{"formula": "MgMnSe2", "sg": "Pna21", "xc": "r2SCAN+rVV10", "largest atom-resolved magnetic moment [μB]": 4.26, "magnetisation μ_0M [T]": 0.00, "energy by which FM order is favored over the best competing order [meV per magnetic atom]": -71}
{"formula": "Cs2Fe(SO4)2", "sg": "C2/m", "xc": "r2SCAN", "largest atom-resolved magnetic moment [μB]": 3.49, "magnetisation μ_0M [T]": 0.00, "energy by which FM order is favored over the best competing order [meV per magnetic atom]": -3}